Computed values

rVV10 predicts that SnTi2Se6 [R-3] has a density of electronic states g(E) within roughly 0.2 eV on either side of the Fermi level of 0.453 states/eV per atom. AM05 gives Co3MoCr2Ta6 [Immm, No. 71] a density of electronic states g(E) within roughly 0.4 eV on either side of the Fermi level of 0.789 states/eV per atom, a spin polarization near EF of 17.03 % and a largest on-site spin moment of 0.952 μ_B. r2SCAN predicts that Ti2VC3 [Immm] has a formation energy from the elements of -0.90 eV atom⁻¹. r2SCAN gives AlIn4AgTe8 [P-42m, No. 111] a formation energy from the elements of -0.45 eV atom⁻¹. PBEsol+DMFT gives Co8MoCr [P4/m, No. 83] a largest long-lived d-shell local moment in the paramagnetic state of 0.698 μ_B, a max. d-shell μ_inst of 2.273 μ_B and a quasiparticle mass enhancement factor m*/mb of 1.875. HSE06 gives Hg2Cd4STe5 [P3m1, No. 156] a formation energy from the elements of -0.46 eV atom⁻¹. PET-OMat-S (machine-learned potential) predicts that Cu2Hf [P6/mmm, No. 191] (+2.25% biaxial (0001) strain at constant perpendicular cell length) (remark: without LO-TO splitting) has a top zone-centre optical mode of 204 cm⁻¹. r2SCAN predicts that Ca3Cd2Cu2As4 [P-3m1] (-0.75% biaxial strain in the (11-20) plane) has a ΔE vs. the undeformed cell of 0.983 meV atom⁻¹ and a ⟨σ∥⟩ (tension positive) of -0.975 GPa.